First-principles data

We ran DFT-HSE06 on MgZrIrIn (space group F-43m) (-1.5% uniaxial strain along [110]) and found that its calculated band gap Eg is 1.06 eV. When V2Rh3 (space group Immm) (at 8 GPa) is calculated with DFT-r2SCAN, the a-axis lattice constant is 2.699 Å, the b lattice parameter is 3.532 Å, the cell parameter along the c axis is 13.78 Å, the crystal density is 10.38 g/cm^3, the mean nearest-neighbor separation is 2.560 Å and the shortest V nearest-neighbour distance is 2.536 Å. We ran r2SCAN+D3(BJ) on 2H-WS2 (+2.25% uniaxial strain along [11-20]) and found that its elastic strain energy is 6.367 meV per atom and its stress along the uniaxial loading direction (positive for tension) is 5.008 GPa. We ran DFT-HSE06 on VWS2Te2 (space group P3m1) and found that its density of states N(E) averaged over approximately EF ± 0.2 eV is 0.078 states/eV per atom, its spin polarization near EF is 77.45 % and its highest spin magnetic moment among all atomic sites is 1.181 Bohr magnetons.